{"formula": "Fe8Co4Ni3Pd", "sg": "Pmm2", "xc": "optB88-vdW", "remark": "doubtful: it includes the strain energy of another functional's geometry", "energy of mixing ΔE_mix (reference states: Fe2CoNi and Fe2CoPd, both in space group Pmma) [meV atom⁻¹]": 16.40}